Computed values

monoclinic CCo2LaSn2Y [Cm] / r²SCAN / occupation n_5d per La atom 2.2 / occupied La 5d band centre relative to E_F -2.54 eV / occupation n_4f per La atom 0.2 / occupied La 4f band centre relative to E_F -1.81 eV / occupation n_4d per Y atom 2.0 / occupied Y 4d band centre relative to E_F -2.47 eV
hexagonal Au2CuIn3La3 [P-62m] / r²SCAN / ⟨q_Bader⟩(La) 1.49 e / ⟨q_Bader⟩(Cu) -0.65 e / ⟨q_Bader⟩(Au) -1.48 e / ⟨q_Bader⟩(In) -0.29 e
Na2PbNpCl8 [P2/m] / r²SCAN+U / computed minimum direct band gap 1.31 eV / computed E_g (with SOC) 1.27 eV
tetragonal BSc2SnZr [P4/mmm], Mössbauer hyperfine parameters of 119Sn / r²SCAN / δ(Sn) relative to CaSnO3 or SnO2 1.60 mm/s / Sn quadrupole splitting 0.05 mm/s / EFG tensor eigenvalue V_zz for Sn -0.55 ×10²¹ V/m² / Sn-site field-gradient asymmetry parameter 0.00